DFT results

crystal & symmetry & system & theory & remark & result \\
\hline
Zr$_{6}$C$_{5}$O & C2/m, no. 12 & - & HISS & - & calculated band gap 0.00 eV \\
NaCu3ZrTe2S2 & Cmm2 & - & LDA & doubtful & mean electron effective mass 0.72 m_e \\
SrLa$_{2}$(10$\bar{1}$1) surface & P$\bar{3}$m1, no. 164 & slab thickness = 9.3 Å & r2SCAN & - & density of states within about 0.2 eV of the Fermi level 1.647 states/eV per atom \\
ordered Zr$_{0.5}$Ti$_{0.5}$O$_{2}$(100) surface & P$\bar{4}$2$_{1}$m, no. 113 & slab thickness = 4.7 Å & MACE-MPA-0 (machine-learned potential) & - & surface energy 0.69 J/m2 \\
V$_{3}$GaC(110) surface & Cmcm, no. 63 & slab thickness = 5.7 Å & MACE-MPA-0 (machine-learned potential) & - & surface energy 2.73 J/m2 \\
HfZrCGe & P-6m2 & neutral C vacancy, 32-atom cell & r2SCAN & - & mean outward shift of the defect site's first shell of neighbours 0.055 Å; largest shift of a host atom 0.057 Å \\
Ni$_{3}$InSnS$_{2}$ & R$\bar{3}$m, no. 166 & neutral In vacancy, calculated in a cell of 28 atoms & SCAN & - & density of states within about 0.4 eV of the Fermi level 0.441 states/eV per atom \\
MnAt2 & C2/m & neutral Mn-on-At antisite, 36-atom cell, Mn-rich & mBEEF & doubtful: it includes the strain energy of another functional's geometry & formation energy 3.02 eV \\
PtTeCl$_{2}$ & P$\bar{1}$, no. 2 & 2D sheet, 2L & vdW-DF-cx & - & ionization energy 6.87 eV \\
ZrMnZn$_{4}$ & F$\bar{4}$3m, no. 216 & neutral O at an interstitial site, calculated in a cell of 24 atoms & r2SCAN & - & largest shift of a host atom 0.383 Å \\
Pt$_{6}$AgIn & P4/mmm, no. 123 & neutral In vacancy, calculated in a cell of 32 atoms & r2SCAN+SOC & - & density of states within about 0.4 eV of the Fermi level 0.819 states/eV per atom \\
Ca$_{2}$MgRh$_{2}$ & P4/mbm, no. 127 & - & r2SCAN & - & density of states within about 0.2 eV of the Fermi level 0.329 states/eV per atom \\